{"compound": "TiVZn2", "space_group": "P4/mmm", "method": "r2SCAN meta-GGA", "Drude plasma frequency [eV]": 3.09, "RMS Fermi velocity [×10⁵ m/s]": 2.91, "electrical resistivity times electron MFP [×10⁻¹⁶ Ω m²]": 16.9, "minimum plasma frequency [eV]": 1.99, "maximum plasma frequency [eV]": 3.51, "ρλ along the most favorable axis [×10⁻¹⁶ Ω m²]": 13.3}
{"compound": "potassium dodecafluoro-closo-dodecaborate", "space_group": "C2/c", "method": "r2SCAN meta-GGA", "11 component of the elastic stiffness tensor in Voigt notation [GPa]": 25.4, "12 component of the elastic stiffness tensor in Voigt notation [GPa]": 11.5, "13 component of the elastic stiffness tensor in Voigt notation [GPa]": 9.5, "22 component of the elastic stiffness tensor in Voigt notation [GPa]": 30.1, "23 component of the elastic stiffness tensor in Voigt notation [GPa]": 6.6, "33 component of the elastic stiffness tensor in Voigt notation [GPa]": 42.0}
{"compound": "Ni6VZn5", "space_group": "Cmmm", "method": "r2SCAN meta-GGA", "partial DOS of V 3d states at EF per eV and V atom": 1.50, "partial DOS of Ni 3d states at EF per eV and Ni atom": 0.61, "partial DOS of Zn 3d states at EF per eV and Zn atom": 0.009}
{"compound": "Ca2Cu3Ge2", "space_group": "C2/m", "method": "r2SCAN meta-GGA", "magnitude of CQ(Ge) [MHz]": 53.5, "highest-frequency Ge NQR line [MHz]": 8.51}
{"compound": "Au4In6K", "space_group": "P-6m2", "method": "r2SCAN meta-GGA", "reflectivity at 450 nm [%]": 71, "reflectivity at 550 nm [%]": 71, "reflectivity at 633 nm [%]": 75, "reflectivity at 650 nm [%]": 75}
{"compound": "Ba3N2Si2", "space_group": "P21/m", "method": "r²SCAN+rVV10", "lightness (L*)": 61, "a* coordinate in CIELAB color space": 1, "b* coordinate in CIELAB colour space": -1, "CIELAB chroma C*": 2}
{"compound": "F3MnO", "space_group": "C2/c", "method": "r²SCAN+U+rVV10", "average Mn Bader charge [e]": 2.01, "average O Bader charge [e]": 0.01, "average F Bader charge [e]": -0.67}
{"compound": "Cl6CuRa2", "space_group": "P21/c", "method": "r²SCAN+rVV10", "me* at 11° from c [m0]": 25, "effective mass of electrons along the crystallographic b axis [m0]": 32}
{"compound": "Co2La2O5", "space_group": "Pnma", "method": "r²SCAN+U", "mean atomic volume [Å³/atom]": 13.8}
{"compound": "CaO8P2SnSr", "space_group": "P21/m", "method": "r2SCAN meta-GGA", "electron effective mass parallel to the layers [m0]": 1.3, "electron density-of-states effective mass [m0]": 4.5, "CB effective density of states at 300 K [cm⁻³]": 2.4e+20, "E_CB2 − E_CB1 [eV]": 0.00, "effective mass (holes) [m0]": 12, "in-plane mh* [m0]": 8.1}
{"compound": "FeNb", "space_group": "Pm-3m", "method": "r2SCAN meta-GGA", "mean Bader atomic volume of niobium [Å3]": 14.7, "mean Bader atomic volume of iron [Å3]": 14.5}
{"compound": "LaMgPtAl", "space_group": "Amm2", "method": "r2SCAN meta-GGA", "principal EFG component Vzz at the Mg site [×10²¹ V/m²]": 1.20, "asymmetry parameter of the electric field gradient at Mg": 0.70, "magnitude of CQ(Mg) [MHz]": 5.78, "highest-frequency Mg NQR line [MHz]": 1.61, "principal EFG component Vzz at the Al site [×10²¹ V/m²]": 1.34, "asymmetry parameter of the electric field gradient at Al": 0.44}
{"compound": "AuLa4Se2Te", "space_group": "P2/m", "method": "r²SCAN+rVV10", "principal EFG component Vzz at the Te site [×10²¹ V/m²]": 2.61, "asymmetry parameter of the electric field gradient at Te": 0.30}
{"compound": "Ba2Rh", "space_group": "C2/m", "method": "r²SCAN+rVV10", "mean atomic volume [Å³/atom]": 38.5}
{"compound": "Ge2K2Na4O7", "space_group": "P21", "method": "r2SCAN meta-GGA", "mean Bader atomic volume of potassium [Å3]": 20.2, "mean Bader atomic volume of sodium [Å3]": 8.9, "mean Bader atomic volume of germanium [Å3]": 8.4, "mean Bader atomic volume of oxygen [Å3]": 19.1}
{"compound": "CuF6FrGa", "space_group": "Imma", "method": "r2SCAN meta-GGA", "formation energy from the elements [eV/atom]": -2.63}
{"compound": "Gd2SiI2", "space_group": "P-3m1", "method": "r²SCAN+rVV10 shifted to the HSE06 gap", "ordinary refractive index at 589 nm": 1.76, "refractive index at 589 nm for light polarized along c": 3.36}
{"compound": "Rh2Te", "space_group": "Pnma", "method": "HSE06 hybrid DFT", "calculated band gap [eV]": 0.00, "experimental value": "Rh2Te (phase not stated): band gap 0 eV (a metal, no gap)"}
{"compound": "CoPW", "space_group": "P21/m", "method": "r2SCAN meta-GGA", "DOS at the Fermi level (SOC included) [per eV per atom]": 0.40, "cohesive energy Ec including the spin-orbit interaction [eV/atom]": 5.54}
{"compound": "GdMn4PaSi4", "space_group": "P4/mmm", "method": "r2SCAN meta-GGA", "partial DOS of Gd 5d states at EF per eV and Gd atom": 0.37, "partial DOS of Gd 4f states at EF per eV and Gd atom": 0.017, "partial DOS of Pa 6d states at EF per eV and Pa atom": 0.45, "partial DOS of Pa 5f states at EF per eV and Pa atom": 1.53, "partial DOS of Mn 3d states at EF per eV and Mn atom": 0.55, "partial DOS of Si 3p states at EF per eV and Si atom": 0.11}
{"compound": "AgB2Pt2", "space_group": "I4/mmm", "method": "r2SCAN meta-GGA", "partial DOS of Pt 5d states at EF per eV and Pt atom": 0.16, "partial DOS of Ag 4d states at EF per eV and Ag atom": 0.040, "partial DOS of B 2p states at EF per eV and B atom": 0.17}
{"compound": "MgPd5Au6", "space_group": "Immm", "method": "r2SCAN meta-GGA", "average Mg Bader charge [e]": 1.65, "average Pd Bader charge [e]": -0.03, "average Au Bader charge [e]": -0.25}
{"compound": "Ag2Ba", "space_group": "I41/amd", "method": "r2SCAN meta-GGA", "real relative permittivity (n² − k²) at 633 nm": -9.9, "ε2 at 633 nm": 15}
{"compound": "Sc4Ni3Ga", "space_group": "R-3m", "method": "r2SCAN meta-GGA", "lightness (L*)": 67, "a* coordinate in CIELAB color space": 3, "b* coordinate in CIELAB colour space": -7, "CIELAB chroma C*": 7}